Simulation summary

With DFT-r2SCAN, we obtain for the Σ3 (112)[1-10] symmetric tilt CSL boundary in CsCl-type IrAl with Ir substituted by Si (solute at the most compressed Ir site of the GB, 1 atom per 0.88 nm²) (remark: not checked against measurements) an E_seg vs. substitutional solute in bulk IrAl (E_seg < 0: segregation favored) of -0.32 eV.